Calculated properties

Rb2CdGe (space group Cmcm, #63), point defect Sb_Ge, 1 of 8 replaced | DFT-HSE06 | theoretical maximum bandgap in the neighbourhood of the Fermi energy: 0.410 eV | theoretical gap between the highest occupied and lowest unoccupied levels: 0.000 eV
ε-Fe5Al8, point defect Tl_Al (12-fold site), 1 of 16 replaced | DFT-HSE06 | density of states within about 0.4 eV of the Fermi energy: 0.289 states/eV per atom | spin polarisation in the vicinity of the Fermi level: -3.53 % | total magnetization of the cell: 23.68 Bohr magnetons | maximum spin magnetic moment on a single atom: 2.955 Bohr magnetons